Computed values

At the r2SCAN meta-GGA level, a Ge_2Si≡Ge• centre near the interface of SiO2 on relaxed Si0.25Ge0.75(001) (0.5 Å into the Si0.25Ge0.75 from interface 2, total charge 0, reaction: Ge• + HF → Ge-F + H) (remark: one path at one site in one model; a route with other bond changes is lower; only H's modes are counted; not checked against measurements) shows a ZPE correction to E_a,fwd with ordinary hydrogen (protium) of -0.270 eV, a zero-point correction to the forward migration or reaction barrier for ²H of -0.191 eV, a change in reverse barrier height due to zero-point energy, H case of -0.013 eV, a ZPVE correction to the reverse reaction barrier with D of -0.009 eV, a ΔE_ZPE (reaction, H) of -0.257 eV and a ΔZPE of reaction for D of -0.182 eV.

At the r2SCAN+rVV10 level, an O-Hf3 dangling bond near the amorphous-HfO2/monolayer-WS2 heterointerface (1.8 Å into the amorphous HfO2 from interface 1, total charge 0, reaction: O-H + H′2 → O-H′ + HH′) (remark: one path at one site in one model; an end point may not be fully relaxed; more than one step, with one saddle converged; the path dips below its end; only H's modes are counted; not checked against measurements) shows a ZPE correction to E_a,fwd with ordinary hydrogen (protium) of -0.038 eV, a zero-point correction to the forward migration or reaction barrier for ²H of -0.027 eV, a change in reverse barrier height due to zero-point energy, H case of -0.038 eV, a ZPVE correction to the reverse reaction barrier with D of -0.027 eV, a ΔE_ZPE (reaction, H) of 0.000 eV and a ΔZPE of reaction for D of 0.000 eV.

At the rev-vdW-DF2 level, C-N bond scission in adsorbed CN to give C* + N* on Ni/Si-terminated NiSi(111) shows a change in forward activation energy on including zero-point energy of -0.06 eV.

According to r2SCAN meta-GGA, a Si dangling bond (back-bonded to two Ge and one Si) near the HfO2/SiO2/Si0.75Ge0.25(001) interface with Si0.75Ge0.25 strained to Si (0.6 Å into the Si0.75Ge0.25 from interface 4, the lower (001) face of Si0.75Ge0.25 against SiO2, total charge 0, reaction: Si-H + H2O → Si-OH + H2) (remark: one path at one site in one model; only H's modes are counted; not checked against measurements) has a ZPE correction to E_a,fwd with ordinary hydrogen (protium) of -0.138 eV, a zero-point correction to the forward migration or reaction barrier for ²H of -0.098 eV, a change in reverse barrier height due to zero-point energy, H case of 0.002 eV, a ZPVE correction to the reverse reaction barrier with D of 0.001 eV, a ΔE_ZPE (reaction, H) of -0.140 eV and a ΔZPE of reaction for D of -0.099 eV.

According to r2SCAN meta-GGA, a Si dangling bond (backed by three Si, a centre of the Pb family) near the interface of SiO2/Si(001) (0.9 Å into the Si from interface 1, total charge 0, reaction: Si-H + H′2 → Si-H′ + HH′) (remark: one path at one site in one model; only H's modes are counted; the same calculation in HSE06 missed its lab check) has a ZPE correction to E_a,fwd with ordinary hydrogen (protium) of -0.018 eV, a zero-point correction to the forward migration or reaction barrier for ²H of -0.013 eV, a change in reverse barrier height due to zero-point energy, H case of -0.034 eV, a ZPVE correction to the reverse reaction barrier with D of -0.024 eV, a ΔE_ZPE (reaction, H) of 0.016 eV and a ΔZPE of reaction for D of 0.012 eV.

At the r2SCAN meta-GGA level, a near-interface Ge dangling bond backed by three Ge, SiO2 on Ge(001) (1.1 Å into the Ge from interface 2, total charge 0, reaction: Ge• + H2O → Ge-OH + H) (remark: one path at one site in one model; the released atom ends up bonded, not free; a higher saddle may be missing; only H's modes are counted, with one too many at the saddle; not checked against measurements) shows a ZPE correction to E_a,fwd with ordinary hydrogen (protium) of -0.147 eV, a zero-point correction to the forward migration or reaction barrier for ²H of -0.104 eV, a change in reverse barrier height due to zero-point energy, H case of -0.034 eV, a ZPVE correction to the reverse reaction barrier with D of -0.024 eV, a ΔE_ZPE (reaction, H) of -0.113 eV and a ΔZPE of reaction for D of -0.080 eV.

According to r2SCAN meta-GGA, nitrogen vacancy near the SiO2/GaN(1-100) interface (0.5 Å into the GaN from interface 1, total charge +1, reaction: the N vacancy + H2 → 2 H on its cations) (remark: one path at one site in one model; may include a change elsewhere in the stack; only one step of a longer route, starting from an intermediate; only H's modes are counted; not checked against measurements) has a ZPE correction to E_a,fwd with ordinary hydrogen (protium) of -0.050 eV, a zero-point correction to the forward migration or reaction barrier for ²H of -0.035 eV, a change in reverse barrier height due to zero-point energy, H case of -0.050 eV, a ZPVE correction to the reverse reaction barrier with D of -0.036 eV, a ΔE_ZPE (reaction, H) of 0.000 eV and a ΔZPE of reaction for D of 0.000 eV.

According to r2SCAN meta-GGA, a regular Ga-O bond near the interface of Al2O3-covered GaN(0001) (0.1 Å into the amorphous Al2O3 from interface 1, the Ga face, (0001), of GaN against Al2O3, total charge 0, reaction: Ga-O + H2O → Ga-OH + H-O) (remark: one path at one site in one model; an end point may not be fully relaxed; the top is that of another move than the named bonds'; a higher saddle may be missing; only H's modes are counted; not checked against measurements) has a ZPE correction to E_a,fwd with ordinary hydrogen (protium) of -0.021 eV, a zero-point correction to the forward migration or reaction barrier for ²H of -0.015 eV, a change in reverse barrier height due to zero-point energy, H case of -0.032 eV, a ZPVE correction to the reverse reaction barrier with D of -0.022 eV, a ΔE_ZPE (reaction, H) of 0.010 eV and a ΔZPE of reaction for D of 0.007 eV.

According to r2SCAN meta-GGA, a regular Al-O bond near the interface of Al2SiO5-covered GaN(0001) (1.4 Å into the amorphous Al2SiO5 from interface 1, the Ga face, (0001), of GaN against Al2SiO5, total charge 0, reaction: Al-O + H2 → Al-H + H-O) (remark: one path at one site in one model; the bonds that change differ from those named; only H's modes are counted; not checked against measurements) has a ZPE correction to E_a,fwd with ordinary hydrogen (protium) of -0.069 eV, a zero-point correction to the forward migration or reaction barrier for ²H of -0.049 eV, a change in reverse barrier height due to zero-point energy, H case of -0.154 eV, a ZPVE correction to the reverse reaction barrier with D of -0.109 eV, a ΔE_ZPE (reaction, H) of 0.086 eV and a ΔZPE of reaction for D of 0.061 eV.

According to r2SCAN meta-GGA, a regular As-As bond near the interface of Al2O3 on As-terminated GaAs(001) (1.5 Å into the GaAs from interface 2, the lower As-terminated (001) face of GaAs against Al2O3, total charge 0, reaction: among the atoms of As-As + H2, a step that breaks As-As, As-H, As-H, O-Al and Al-H and forms As-H, As-H and As-H) (remark: one path at one site in one model; a more direct path may be much lower; more than one step, with one saddle converged; r2SCAN's zero-point terms may not suit the hybrids; only H's modes are counted; not checked against measurements) has a ZPE correction to E_a,fwd with ordinary hydrogen (protium) of 0.005 eV, a zero-point correction to the forward migration or reaction barrier for ²H of 0.004 eV, a change in reverse barrier height due to zero-point energy, H case of 0.001 eV, a ZPVE correction to the reverse reaction barrier with D of 0.001 eV, a ΔE_ZPE (reaction, H) of 0.004 eV and a ΔZPE of reaction for D of 0.003 eV.

According to r2SCAN meta-GGA, an As dangling bond (backed by two Ga and one In) near the interface of Al2O3 on In0.5Ga0.5As(110) (1.0 Å into the In0.5Ga0.5As from interface 1, the upper (110) face of In0.5Ga0.5As against Al2O3, total charge +1, reaction: As-H + H on an anion → bare As + H2) (remark: one path at one site in one model; the atom ends bonded to another, not bare; may include a change elsewhere in the stack; only H's modes are counted; not checked against measurements) has a ZPE correction to E_a,fwd with ordinary hydrogen (protium) of -0.153 eV, a zero-point correction to the forward migration or reaction barrier for ²H of -0.109 eV, a change in reverse barrier height due to zero-point energy, H case of -0.054 eV, a ZPVE correction to the reverse reaction barrier with D of -0.038 eV, a ΔE_ZPE (reaction, H) of -0.100 eV and a ΔZPE of reaction for D of -0.071 eV.

At the rev-vdW-DF2 level, Co(CO)2(NO)* → Co(CO)(NO)* + CO* on Co(0001) shows a change in forward activation energy on including zero-point energy of -0.02 eV.

At the r2SCAN meta-GGA level, the (Ge)(O)(Si)Si dangling-bond center, with the DB on the central Si, near the SiO2/Si0.5Ge0.5(001) interface (Si0.5Ge0.5 coherently strained to Si) (0.7 Å into the Si0.5Ge0.5 from interface 2, total charge 0, reaction: Si-H + H2O → Si-OH + H2) (remark: one path at one site in one model; an end point may not be fully relaxed; only H's modes are counted; not checked against measurements) shows a ZPE correction to E_a,fwd with ordinary hydrogen (protium) of -0.145 eV, a zero-point correction to the forward migration or reaction barrier for ²H of -0.103 eV, a change in reverse barrier height due to zero-point energy, H case of -0.016 eV, a ZPVE correction to the reverse reaction barrier with D of -0.011 eV, a ΔE_ZPE (reaction, H) of -0.129 eV and a ΔZPE of reaction for D of -0.092 eV.